With DD-PBE0, we obtain for amorphous InGaZnO4 containing an F_i defect (at a site where it rests at charge -1 as a fluoride ion, with F bonded to Ga at 2.06 Å, Ga at 2.23 Å, In at 2.24 Å, In at 2.61 Å, Fermi level at the conduction band minimum, against ½F2) (remark: a learned potential made the glass; not checked against measurements; one site in one model) a formation energy (charge -1) of -3.19 eV.